First-principles data

Compound; Space group; Method; Energy of formation [eV/atom]
B7AsO12; P-1; DFT (r2SCAN); -2.36
rhombohedral Sc2(CO3)3; No. 155; DFT (r2SCAN); -2.28